{"compound": "cubic SnMoO4", "space_group": "P2_13", "method": "r²SCAN+U+rVV10", "compression modulus [GPa]": 28}